Simulation summary

rev-vdW-DF2 run on otherwise H-terminated Si(001)-2×1, band of the wag of GeH2 bonded to two Si (mixed with the twist of GeH2 bonded to two Si; one mode per cell) at the reacting site before the step Cl* + H* → HCl(g) (with one atom from each of two neighbouring top atoms that aren't dimerised (SiH-Cl and GeH-H); each site atom also has an outer H), 2.4 nm² cell finished: harmonic frequency = 559 cm⁻¹
PBEsol at r2SCAN's lattice run on α-quartz SiO2 in P3221, C on Si's site next to interstitial Li, charge +1, C2 symmetry, local vibrational mode: the 2nd highest of 3, in a phonon gap (remark: its lab check passed, but had no case like this) finished: harmonic vibrational frequency = 923 cm⁻¹
PBEsol run on β-Si3N4(0001) surface terminated with 6.0 NH2 and 6.0 NH per nm², band of the symmetric N-H stretch of weakly hydrogen-bonded NH2 bonded to Si (2 modes per cell) at the reacting site before the step N-H* + SiMe3Cl → N-SiMe2Cl* + CH4, 1.5 nm² cell (remark: such values missed their lab check in r2SCAN+rVV10) finished: intensity-weighted band center in the harmonic approximation = 3367 cm⁻¹